According to LDA, ordered Si0.5Ge0.25Sn0.25 [No. 115] (-1.2% biaxial strain in the (001) plane) has a cell length a of 3.999 Å, a lattice parameter c of 5.806 Å, a density of 4.427 g/cm3, an average nearest-neighbor distance of 2.440 Å, a smallest first-neighbour distance of tin of 2.536 Å and a maximum distance from Sn to its first-shell neighbors of 2.536 Å. At the r²SCAN+SOC level, Au4GeP4Pb [No. 38] shows a DOS at EF of 0.298 states/eV per atom. At the r2SCAN level, rock-salt NTi [No. 225] (+0.8% uniaxial strain along [001]) shows a calculated energy gap of 0.00 eV. As measured, unstrained NTi (rock-salt (B1), Fm-3m) has a band gap of 0 eV (a metal, no gap). According to r2SCAN, zinc-blende BN has a conduction-band effective mass of 0.38 mₑ. According to PBEsol, SrCaRu2O6 [P4/mmm] (at 4 GPa) has a volume per atom of 11.5 Å³ per atom. According to PBE, MnTc3Ti2 [No. 63] has a cell length a of 5.090 Å, a cell length b of 8.777 Å and a lattice parameter c of 8.150 Å. At the PBE level, Fe2PdPt [No. 47] (on the lattice of Fe2PtNi) shows a net magnetization of 1.57 μB per atom. At the r2SCAN level, ordered Sn0.4Si0.6 [No. 166] shows a D(E) averaged from about 0.2 eV below to about 0.2 eV above EF of 0.102 states/eV per atom. According to WC, Br6CaCs2Sn [No. 123] (at 2 GPa) has a calculated min. direct gap of 0.956 eV. According to CHGNet 0.3.0 (machine-learned potential), MgCdSSe [Pmm2] has a volume per atom of 26.6 Å³ per atom. At the SevenNet-0 (machine-learned potential) level, AsIn4P2Sb [No. 111] shows a min. optical phonon freq. at Γ (imag. as negative) of 50.09 cm^-1. At the r2SCAN level, Ag2CuSn [P3m1] shows a volume per atom of 18.1 Å³ per atom.